First-principles data

Task: estimate the DD-RSH-CAM result for Cu on In's site in zinc-blende InAs (F-43m) (remark: a further charge may be stable; this method missed its lab check).
Answer: max. stable charge state q 0.00 e and lowest stable charge state q -1 e

Q: What does ωB97X-D3(BJ) give for the transition state of the gas-phase oxidative addition Rh(EtCp) + SiH2Cl2 → Rh(SiH2Cl)(EtCp)Cl (singlet path, step 2 of 2)?
A: The imaginary frequency magnitude is 115 cm⁻¹, the bond length d_Rh–Cl of the additional bond between the two reacting species is 2.47 Å, the MBO(Rh–Cl) for the additional bond between reactants 1 and 2 is 0.42 and the sum of Hirshfeld atomic charges Σq over the fragment from reactant 1 is 0.20 e.

Task: estimate the r2SCAN result for a Ga atom (bonded to 4 O; 3.90 Å from the defect) at an O vacancy (charge 0; the missing O was bonded to 1 In, 1 Ga and 2 Zn; nearest metals Zn at 1.5 Å, Ga at 1.7 Å, In at 1.9 Å, Zn at 2.6 Å and Zn at 3.6 Å) in In-Ga-Zn oxide (amorphous, 2:1:2 metal atomic ratio) (remark: such values missed their lab check; a learned potential made the glass).
Answer: ⁷¹Ga C_Q -6.9 MHz and η$_Q$ 0.60

Task: estimate the r2SCAN result for interstitial silicon (Si$_\text{i}$) diffusion in Ti$_2$CN (I4$_1$/amd) (an ordered alloy) (remark: not checked against measurements).
Answer: activation energy for migration in the [100] direction 1.44 eV, 3D migration barrier 2.62 eV and E$_{sol}$ of Si at the highest saddle point (μ_Si = E$_{bulk}$) 8.53 eV

Q: What does PBE0-D3(BJ)//ωB97X-D3(BJ) give for the gas-phase dissociative ionization e⁻ + GaOCl → GaO⁺ + Cl + 2 e⁻ (remark: not checked against measurements)?
A: The thermodynamic threshold (T = 0 K) is 13.41 eV.

Task: estimate the r²SCAN+rVV10//rev-vdW-DF2 result for RuH(PF2)(PF3)2 adsorbed on Ru(0001) (remark: the same calculation in rev-vdW-DF2 missed its lab check).
Answer: E$_{form}$ using solid Ru and HF, PH$_3$ and H$_2$ gases as references -9.33 eV

Task: estimate the harmonic transition-state theory on RPBE//rev-vdW-DF2 result for the reaction N2* → 2 N* on Al-terminated Al3Ta(110) (remark: the reactant is unbound in this method, so this means little).
Answer: log₁₀ of the forward rate constant k$_f$ (s⁻¹) at 200 °C 11.2, log₁₀ of the forward rate constant k$_f$ (s⁻¹) at 300 °C 11.5 and log₁₀ of the forward rate constant k$_f$ (s⁻¹) at 400 °C 11.8

Q: What does PBEsol give for tetragonal (P42/nmc) ZrO$_2$ doped with 6.25 at.% C (cation basis) (stress-free, one quasi-random Zr30C2O64 cell) (remark: the same calculation in r2SCAN+rVV10 missed its lab check; the tetragonal cell is distorted, and is tetragonal only on average)?
A: The ⟨ε^S⟩, static relative permittivity is 30.1, the lowest principal clamped static permittivity ε^S is 24.0, the intermediate principal static dielectric constant (strain-clamped) is 31.8 and the largest principal static dielectric constant at fixed strain is 34.4.

Q: What does r²SCAN+rVV10 give for the etch step *ZrF + HF(g) → *ZrF-F + H (on 1 O) (HF splitting its H-F bond; once the site has reacted with 1 HF) on clean ($\bar{1}$11)-oriented slab of monoclinic ZrO$_2$ (1.33 nm² cell) (remark: not checked against measurements)?
A: The pre-reaction adsorption energy, negative for a bound state is -1.24 eV and the E(product) − E(separated reactants) is -1.56 eV.

Task: estimate the PBEsol ΔSCF on r²SCAN+rVV10 geometries result for a surface Si atom (bonded to O and 2 C, and to O of the adsorbate; 1.4 Å below the adsorbate-free surface's top heavy atom) beside reacted EtCOOH (turned into C4H9O2 (with CH3 from the slab, on Si)) on SiO$_2$(101) (α-cristobalite, OSiMe3: 2.4 nm⁻², OH: 2.4 nm⁻²) (coverage 0.61 per nm²) (remark: its lab check passed, but had no case like this; one of several forms of this termination; other products may be lower).
Answer: Si 2p3/2 binding energy (referenced to the vacuum level of the adsorbate-free surface, calibrated to one measured line) 106.04 eV and binding energy offset of the silicon 2p3/2 photoemission peak from the substrate's own peak -1.54 eV

Q: What does LDA give for wurtzite GaN (stress-free) (remark: the same calculation in r2SCAN+rVV10 missed its lab check)?
A: The ε∞ (E ⊥ c) is 5.64 and the ε$_{zz}$^∞ (z ∥ c) is 5.82.

Q: What does DD-r²SCAN give for an iridium interstitial defect in monoclinic hafnium oxide (net spin 0 μB at charge +3 and 1 μB at charge +2)?
A: The (2+/3+) thermodynamic transition level above the valence band edge is 2.22 eV and the (2+/3+) thermodynamic transition level below the conduction band edge is 4.36 eV.

Q: What does PBE0-D3(BJ) give for the gas-phase reaction AgEt → AgH + C2H4 (remark: not checked against measurements)?
A: The single-step barrier height in enthalpy at 298 K is 225.6 kJ mol⁻¹ and the Δ‡S (one step, 298 K, 1 bar) is -6 J/(mol K).

Task: estimate the ωB97M-V//ωB97X-D3(BJ) result for the gas-phase dissociative electron attachment e⁻ + Rh(MeCp)(CO) → Rh(CO)⁻ + MeCp (remark: not checked against measurements; a ground state's spin is unsure).
Answer: thermodynamic threshold (T = 0 K) 1.98 eV

Task: estimate the r2SCAN result for Ta on Al's site in α-Al2O3 (R-3c) (charge +2).
Answer: off-center displacement of Ta 0.04 Å

Q: What does DD-r²SCAN give for platinum incorporated on the silicon sublattice in β-silicon nitride (net spin 1 μB at charge -3 and 0 μB at charge -4) (remark: an unsure charge correction)?
A: The offset ΔQ of the potential energy curve minima for charge states -3 and -4 is 4.65 amu^½ Å and the maximum ionic displacement between the -3 and -4 charge states is 0.30 Å.